Calculated properties

We ran DFT-LDA on tetragonal TiPdAu (space group I4mm) and found that its volume is 15 Å³ per atom.
We ran DFT (PBEsol) on tetragonal YHfPt6 (space group P4/mmm) and found that its elastic constant C33 is 320.1 GPa, its elastic constant C44 is 123.7 GPa, its Poisson's ratio (Hill average) is 0.303, its longitudinal speed of sound in a polycrystal is 4.420 km/s, its transverse speed of sound in a polycrystal is 2.348 km/s and its elastic Debye temperature is 308.2 K.
When rhombohedral MgCd6Te7 (space group R3m) is calculated with PET-MAD-S 1.6+D3(BJ) (machine-learned potential), the energy of formation is -0.6 eV per atom.
When CSe2 (space group Pa-3) (at 6 GPa) is calculated with mBJ, the hole mass (harmonic mean over directions) is 0.696 m_e.
When CaGaAsO (space group P63mc) is calculated with r²SCAN+D4, the volume is 19 Å³ per atom.
We ran r2SCAN meta-GGA on tetragonal RbMg4As3 (space group P4/mmm) and found that its calculated smallest direct gap is 1.736 eV.
We ran rVV10 on C9H3I2NO2S (space group C2/c) (remark: doubtful) and found that its mean electron mass is 3.60 electron masses.
We ran DFT (PBEsol) on rhombohedral ordered Sn0.5Ge0.25Si0.25 (space group R3m) and found that its energy of formation is 0.1 eV per atom.